First-principles data

1. bare Cu(111) slab, Sn atom (in Br2Sn; bonded to 2 Br, and to 3 Cu of the surface) of reacted SnBr4 (split into Br2Sn (on Cu) and 2 × Br (on Cu)), coverage 1.14 × 10¹⁴ cm⁻²: RPBE ΔSCF on r2SCAN+rVV10 geometries (remark: its lab check passed, but had no case like this; its calibration, in a metal, may not carry over; other products may be lower) core-level Sn 3d5/2 binding energy (from the Fermi level, calibrated to one measured line) 485.69 eV
2. N2O adsorbed on bare rutile TiO2(110), coverage 0.87 per nm², intact: HSE06-D3//r2SCAN+rVV10 (remark: depends on the slab's thickness) adsorption energy (negative if bound) -0.49 eV
3. aqueous conversion of [Zn(H2NSO3)(H2O)5]⁺ (octahedral, singlet, ligand bound by 1 amide N) to [Zn(H2NSO3)(H2O)4]⁺ (trigonal bipyramidal, singlet, ligand bound by 1 amide N), balanced by liquid water; ligand, in any protonation state: sulfamate: r2SCAN-D4/SMD//B3LYP-D4 with no outer waters (remark: not checked against measurements) standard Gibbs energy change at 25 °C 16.3 kJ/mol
4. reaction SiN(CH3)2* + H* → HN(CH3)2* + Si* on Ru/Si-terminated CsCl-type RuSi(110): harmonic transition-state theory on r2SCAN+rVV10//rev-vdW-DF2 (remark: the same calculation in rev-vdW-DF2 missed its lab check on barriers; the saddle is only one stage's, and another may be higher; DFT didn't follow the whole path) log10 of the forward rate constant in s⁻¹ (200 °C, per site at unit coverages) -5.8, log10 of the forward rate constant in s⁻¹ (300 °C, per site at unit coverages) -2.6, log10 of the forward rate constant in s⁻¹ (400 °C, per site at unit coverages) -0.4, log10 of the backward rate constant in s⁻¹ (300 °C, per site at unit coverages) 4.9
5. amorphous La2O3 with one added La atom, total charge +3, sample mean over the set of cells: DFT-r2SCAN (remark: a learned potential made the glass) Bader charge of La (at the start of migration) 2.07 e, net spin moment (at the start of migration) 0 μB, distance from La to its nearest atom (at the start of migration) 2.34 Å, strain energy of the glass (at the start of migration) 4.15 eV
6. Si0.5Ge0.5(100)-(2×1), with one H on each dimer atom, C atom (in C2H5Zn; bonded to 2 H, C and Zn) of reacted ZnEt2 (split into C2H5Zn (on Ge) and C2H5 (on Si)), coverage 0.82 per nm²: PBEsol ΔSCF on r2SCAN+rVV10 geometries (remark: not checked against measurements; one random arrangement of the alloy; other products may be lower; a charge-transfer final state, so the main line may lie higher) core-level C 1s binding-energy shift (relative to C bonded to 2 H, C and Zn in gaseous ZnEt2) -0.90 eV
7. (31-40)-oriented 180° domain wall in MgSe with the wurtzite structure, stepped IDB* (a kink each 3½ cells), propagating through movement of those kinks, under +3% c-plane biaxial strain: r2SCAN+rVV10 (remark: not checked against measurements) wall energy 68.1 mJ/m², barrier for the whole wall to move one step 32.3 mJ/m², field that removes the barrier for the whole wall to move at 0 K 15 MV/cm, change in polarization across the wall 89.6 μC/cm²
8. periclase (magnesia), substitutional cerium on the magnesium site (CeMg), charge state +2: PBEsol (partly with r2SCAN force constants) + T-matrix (remark: not checked against measurements; the defect's scattering is probably a little low; a weak resonance can come from the cell's size) resonant phonon-scattering frequency 3.9 THz
9. amorphous indium gallium zinc oxide with an atomic ratio of In:Ga:Zn = 2:1:1, O atom (bonded to 3 In and 1 Zn; 3.28 Å from the defect) at an O vacancy (charge +2; the missing O was bonded to 2 In and 1 Zn; nearest metals In at 2.5 Å, In at 2.5 Å, Zn at 2.6 Å, Ga at 2.7 Å and Ga at 3.4 Å): HSE06 on r2SCAN geometries (remark: such values missed their lab check; a learned potential made the glass) quadrupole coupling C_Q of ¹⁷O 2.23 MHz
10. tetragonal diplatinum silicide (Pt2Si) [I4/mmm], hop of a host Pt atom into an adjacent Pt vacancy, hop length 2.98 Å, hop vector (0, 0, -0.5) in units of the lattice vectors a, b, c: RPBE (remark: not checked against measurements; the jump passes through an intermediate minimum) energy barrier 1.55 eV
11. reaction [Zn(H2O)6]²⁺ + CH4N2O ⇌ [Zn(CH4N2O)(H2O)5]²⁺ + H2O in aqueous solution, ligand, in any protonation state: urea: LC-ωPBE-D3(BJ)/SMD//B3LYP-D4 with no outer waters (remark: the same calculation in ωB97M-V/SMD missed its lab check; the method's mean absolute error on like measurements is 8.8 log units) log10 of the binding constant at 25 °C 0.4
12. bare Rh(111) slab, W atom (in C5O5W; bonded to 5 C and O, and to 3 Rh of the surface) of the adsorbed product of the step W(CO)5* → W(CO)4* + CO* (earlier: W(CO)6 dissociates at its bond to CO), coverage 1.01 × 10¹⁴ cm⁻²: r2SCAN on r2SCAN+rVV10 geometries (remark: the product may have lower forms) Bader charge of W (ground state) 1.59 e, Bader charge of W (with the core hole, counting its charge) 1.21 e, adsorbate's gain of Bader electrons with the core hole (which overstates the charge transfer) 1.04
13. hexagonal ruthenium metal (Ru) [P63/mmc], migration of the hydrogen interstitial, ∥ (001) plane, direction of lowest diffusivity, no quantum tunneling: PBEsol + harmonic transition-state theory on rescaled r2SCAN geometries and vibrations (remark: the same calculation in r2SCAN missed its lab check on activation energies) log10 of the diffusivity in m²/s (100 °C) -16.9, log10 of the diffusivity in m²/s (400 °C) -12.1, log10 of the diffusivity in m²/s (800 °C) -9.8, activation energy of diffusion (Arrhenius slope at 400 °C) 0.80 eV, log10 of the diffusion prefactor D0 in m²/s (400 °C) -6.0
14. CuAu-I AlGaAs2, substitutional carbon on the aluminum site (CAl), ordered alloy: r2SCAN with HSE06 band edges (remark: this method missed its lab check) transition level above valence band (+1/0) 1.23 eV, transition level below conduction band (+1/0) 0.61 eV, transition level above valence band (0/-1) 1.49 eV, transition level below conduction band (0/-1) 0.35 eV
15. α-quartz SiO2 [P3221], vacancy of O, charge -1, spin 1/2, about C1 symmetry, nucleus: Si with 3 O at 1.66 to 1.70 Å and 1 Si at 2.43 Å, 2.43 Å from the atom with the most spin: r2SCAN on HSE06 geometries (remark: a lower, rearranged state exists; the isotropic part lacks core polarization) isotropic ²⁹Si hyperfine coupling a -587 MHz, axial ²⁹Si hyperfine coupling b (A∥ = a + 2b) -27.0 MHz
16. β-trisilicon tetranitride [P63/m], complex of substitutional phosphorus on the silicon site and substitutional boron on the silicon site (PSi–BSi), charge +1, spin 1/2, about C1 symmetry, nucleus: N with 1 B at 1.71 Å and 2 Si at 1.82 Å, with the most spin: PBEsol on HSE06 geometries isotropic ¹⁴N hyperfine coupling a 16.3 MHz, axial ¹⁴N hyperfine coupling b (A∥ = a + 2b) 24.8 MHz, quadrupole coupling eQVzz/h of ¹⁴N 1.26 MHz, net spin on the atom (in its Voronoi cell) 0.501 electrons
17. reactant complex of the gas-phase abstraction Cu(iPr-amd) + H → Cu(CH3CH(CH2)NC(CH3)NCH(CH3)CH3) + H2, doublet; iPr-amd: N,N'-diisopropylacetamidinate: PBE0-D3(BJ)//ωB97X-D3(BJ) (remark: not checked against measurements) enthalpy at 298 K relative to the separated reactants -191.8 kJ/mol
18. the gas-phase reaction Al(C2H5)2(EtCp) → Al(C2H5)(EtCp) + C2H5: r2SCAN-D4//PBE0-D3(BJ) (remark: not checked against measurements) reaction enthalpy at 298 K 271.5 kJ/mol
19. wurtzite beryllia, complex of interstitial hydrogen and interstitial hydrogen (H_i–H_i), global-minimum configuration found for each charge state: DFT-HSE06 (remark: not checked against measurements) change in formation energy at a hydrostatic volume change of -1.5% (charge 0) 143 meV, change in formation energy at a hydrostatic volume change of +1.5% (charge 0) -140 meV, change in formation energy at -2% biaxial strain in the (001) plane (charge 0) 305 meV, change in formation energy at +2% biaxial strain in the (001) plane (charge 0) -303 meV, change in formation energy at -1% strain under uniaxial stress along [100] in the most favourable orientation (charge 0) 57 meV, change in formation energy at +1% strain under uniaxial stress along [100] in the most favourable orientation (charge 0) -57 meV
20. the reaction TaCl5* + H* → TaCl4* + HCl* on Al-terminated Al3Ta(110): harmonic transition-state theory on r2SCAN+rVV10//rev-vdW-DF2 (remark: the same calculation in rev-vdW-DF2 missed its lab check on barriers; only an estimate, as no saddle converged) log10 of the forward rate constant in s⁻¹ (200 °C, per site at unit coverages) 0.7, log10 of the forward rate constant in s⁻¹ (300 °C, per site at unit coverages) 2.7, log10 of the forward rate constant in s⁻¹ (400 °C, per site at unit coverages) 4.0
21. hexagonal aluminium nitride (AlN) [P63mc], H interstitial at a perfect basal screw dislocation, Burgers vector 1/3⟨11-20⟩, line along ⟨11-20⟩, core structure: shuffle set, in the middle of a six-membered ring, one defect per 12.4 Å of line: HSE06 on r2SCAN geometries (remark: the same calculation in r2SCAN missed its lab check in Si) binding energy to the dislocation (positive if they attract, Fermi level 0.27 eV above the valence band) 1.20 eV, binding energy to the dislocation (positive if they attract, Fermi level 5.28 eV above the valence band) 0.29 eV
22. one Ir atom adsorbed on 4% biaxially tensile-strained free-standing pristine monolayer 1H-MoS2, adsorption geometry, 81-atom sheet under periodic boundary conditions: r2SCAN+rVV10 highest filled level relative to the vacuum (on the atom's side) -5.62 eV, lowest empty level relative to the vacuum (on the atom's side) -5.29 eV
23. isolated neutral Na–Na atom pair, lowest potential curve found, separated-atom asymptote set to zero: scalar-relativistic PBE0 (remark: not checked against measurements) interaction energy (0.8 Å apart) 92.05 eV, interaction energy (0.9 Å apart) 56.11 eV, interaction energy (1 Å apart) 34.23 eV, interaction energy (1.1 Å apart) 21.21 eV, interaction energy (1.2 Å apart) 13.42 eV, interaction energy (1.3 Å apart) 8.711 eV
24. (110) surface of ZnF2, reaction Zn* + F* + SiI4(g) → ZnI* + SiFI3(g) at a top Zn atom (originally bonded to 5 F), 1.65 nm^2 surface supercell: ωB97M-V//r2SCAN+rVV10 (remark: not checked against measurements) reaction energy of the ligand's uptake -1.07 eV